When the (10-10) surface of Hf6NiSb2 (space group P-62m) (no spin) is calculated with PBEsol, the work function is 4.1 eV.